Calculated properties

TiTaIr2 (space group Pm) by SevenNet-l3i5 (machine-learned potential) (remark: doubtful) -> Voigt–Reuss–Hill shear modulus 35.13 GPa, modulus of elasticity (Hill average) 99.88 GPa, Voigt-Reuss-Hill Poisson ratio ν_VRH 0.422, longitudinal sound speed in the polycrystalline material 4.009 km/s, transverse acoustic velocity v_T in polycrystalline form 1.475 km/s, θ_D from elastic constants 198.8 K
Ga2SeS4 (space group C2/m) by MACE-MPA-0+D3(BJ) (machine-learned potential) -> Voigt–Reuss–Hill shear modulus 15.09 GPa, modulus of elasticity (Hill average) 38.30 GPa, Γ-point frequency of the computational cell's topmost phonon branch 368.4 1/cm, Voigt-Reuss-Hill Poisson ratio ν_VRH 0.269
ordered Mg0.6Zn0.4O (space group C2/m) by PBEsol -> Voigt–Reuss–Hill shear modulus 98.34 GPa, modulus of elasticity (Hill average) 246.9 GPa, Voigt-Reuss-Hill Poisson ratio ν_VRH 0.255, longitudinal sound speed in the polycrystalline material 7.768 km/s, transverse acoustic velocity v_T in polycrystalline form 4.452 km/s
Rb2InGaS4 (space group P2/m) by SevenNet-l3i5 (machine-learned potential) -> Voigt–Reuss–Hill shear modulus 17.79 GPa, modulus of elasticity (Hill average) 47.37 GPa, Voigt-Reuss-Hill Poisson ratio ν_VRH 0.331, longitudinal sound speed in the polycrystalline material 4.157 km/s, transverse acoustic velocity v_T in polycrystalline form 2.087 km/s, θ_D from elastic constants 239.7 K
CuPt7Ge2 (space group Cm) by PBEsol -> Voigt–Reuss–Hill shear modulus 61.62 GPa, modulus of elasticity (Hill average) 168.5 GPa, Voigt-Reuss-Hill Poisson ratio ν_VRH 0.367, longitudinal sound speed in the polycrystalline material 4.187 km/s, transverse acoustic velocity v_T in polycrystalline form 1.917 km/s, θ_D from elastic constants 257.4 K
GaPSiTe (space group P3m1) by rev-vdW-DF2 -> Voigt–Reuss–Hill shear modulus 19.52 GPa, modulus of elasticity (Hill average) 48.25 GPa, elastic constant C11 106.2 GPa, elastic constant C12 26.56 GPa, elastic constant C13 16.51 GPa, elastic constant C33 22.18 GPa
RbMg4SbBi2 (space group P4/mmm) by SevenNet-l3i5 (machine-learned potential) -> Voigt–Reuss–Hill shear modulus 5.42 GPa, modulus of elasticity (Hill average) 14.78 GPa, elastic constant C11 28.09 GPa, elastic constant C12 11.26 GPa, elastic constant C13 13.54 GPa, elastic constant C33 28.59 GPa
RbLi2Bi (space group Fm-3m) by PET-OMAD-S (machine-learned potential) -> Voigt–Reuss–Hill shear modulus 7.28 GPa, modulus of elasticity (Hill average) 19.55 GPa, elastic constant C11 47.25 GPa, elastic constant C12 7.44 GPa, elastic constant C44 3.13 GPa, Voigt-Reuss-Hill Poisson ratio ν_VRH 0.343
Pt2CuAl (space group P4/mmm) by PET-OMAD-S (machine-learned potential) -> Voigt–Reuss–Hill shear modulus 84.88 GPa, modulus of elasticity (Hill average) 222.9 GPa, elastic constant C11 306.0 GPa, elastic constant C12 141.4 GPa, elastic constant C13 159.3 GPa, elastic constant C33 259.0 GPa
CsScCdCl6 (space group P312) by LDA -> Voigt–Reuss–Hill shear modulus 6.11 GPa, modulus of elasticity (Hill average) 16.66 GPa, elastic constant C11 35.42 GPa, elastic constant C12 20.52 GPa, elastic constant C13 17.14 GPa
GeHfO4 (space group Cmmm) by vdW-DF -> Voigt–Reuss–Hill shear modulus 105.4 GPa, modulus of elasticity (Hill average) 268.1 GPa, Voigt-Reuss-Hill Poisson ratio ν_VRH 0.272, longitudinal sound speed in the polycrystalline material 6.715 km/s, transverse acoustic velocity v_T in polycrystalline form 3.758 km/s
Ru2Ga2Ge (space group P-3m1) by MACE-MPA-0 (machine-learned potential) -> Voigt–Reuss–Hill shear modulus 44.56 GPa, modulus of elasticity (Hill average) 120.4 GPa, elastic constant C11 189.6 GPa, elastic constant C12 103.9 GPa, elastic constant C13 98.97 GPa, elastic constant C33 234.3 GPa
Pd5Au (space group P4/mmm) by EAM (force field) -> Voigt–Reuss–Hill shear modulus 43.93 GPa, modulus of elasticity (Hill average) 122.2 GPa, elastic constant C11 258.8 GPa, elastic constant C12 131.6 GPa, elastic constant C13 170.6 GPa, elastic constant C33 220.1 GPa
Cu2ZnSiO4 (space group C2/m) by SevenNet-l3i5 (machine-learned potential) -> Voigt–Reuss–Hill shear modulus 53.22 GPa, modulus of elasticity (Hill average) 142.2 GPa, Voigt-Reuss-Hill Poisson ratio ν_VRH 0.336, longitudinal sound speed in the polycrystalline material 6.269 km/s, transverse acoustic velocity v_T in polycrystalline form 3.117 km/s, θ_D from elastic constants 471.4 K
Y6CrIn2N3 (space group C2/m) by MACE-MPA-0 (machine-learned potential) -> Voigt–Reuss–Hill shear modulus 42.59 GPa, modulus of elasticity (Hill average) 107.9 GPa, Γ-point frequency of the computational cell's topmost phonon branch 389.3 1/cm, mixing enthalpy with respect to R-3m Y2InN and R-3m Y2CrN -43.73 meV/atom, Voigt-Reuss-Hill Poisson ratio ν_VRH 0.267, longitudinal sound speed in the polycrystalline material 4.841 km/s
TiWC (space group P31m) by PET-OMAD-S (machine-learned potential) -> Voigt–Reuss–Hill shear modulus 128.0 GPa, modulus of elasticity (Hill average) 327.5 GPa, elastic constant C11 410.7 GPa, elastic constant C12 164.7 GPa, elastic constant C13 165.1 GPa, elastic constant C33 409.7 GPa